First-principles data

Within r²SCAN, a (110)-oriented surface of Hf5MoFe4 (space group P4/mmm) (8.8-Å-thick slab) is found to have an E_vac − E_F of 4.52 eV.

Within HISS, a (101)-oriented surface of Fe4Rh5Cu (space group P4/mmm) (8.8-Å-thick slab) is found to have a calculated energy band gap of 0.00 eV.